{"compound": "Ni4GeSi3", "space_group": "No. 146", "system": "+2.4% uniaxial strain along [1-100]", "method": "DFT-LDA", "calculated band gap [eV]": 0.00}
{"compound": "Pt2Ru2GeSi3", "space_group": "Pm", "system": "+3% biaxial strain in the (001) plane, other dimensions held", "method": "GGA-PBE", "calculated band gap [eV]": 0.00}
{"compound": "BiSbSe3", "space_group": "Cc", "system": "+2% biaxial strain in the (100) plane, other dimensions held", "method": "HSE06@PBE", "calculated band gap [eV]": 1.22}
{"compound": "Mg2CdZnS4", "space_group": "Pm", "method": "HSE06@PBE", "calculated band gap [eV]": 3.20}
{"compound": "Y2CdS4 (yttrium cadmium sulfide)", "space_group": "No. 227", "system": "at 1.5 GPa", "method": "HSE06@PBE", "calculated band gap [eV]": 2.05}
{"compound": "LaTeCl", "space_group": "P4/nmm", "method": "SCAN", "calculated band gap [eV]": 0.99}
{"compound": "Y2ScAlN4", "space_group": "R-3m", "system": "+1% biaxial strain in the (10-10) plane", "method": "HSE", "calculated band gap [eV]": 1.32}
{"compound": "ScCu2GaO4 (scandium copper gallium oxide)", "space_group": "No. 164", "system": "-3% biaxial strain in the (0001) plane", "method": "GGA-PBE", "calculated band gap [eV]": 1.03}
{"compound": "Al2AsSb", "space_group": "P-4m2", "system": "-1% uniaxial strain along [110]", "method": "GLLB-SC", "calculated band gap [eV]": 1.44}
{"compound": "TlGaTi2S6 (thallium gallium titanium sulfide)", "space_group": "No. 25", "system": "-1.5% uniaxial strain along [100]", "method": "PBE0", "calculated band gap [eV]": 1.92}
{"compound": "h-BN", "space_group": "P63/mmc", "system": "started as P63/mmc", "experiment": "band gap 6.1 eV (h-BN)", "method": "GW (G0W0 from LDA)", "calculated band gap [eV]": 4.96}
{"compound": "PbSn", "space_group": "F222", "method": "DFT-LDA", "calculated band gap [eV]": 0.00}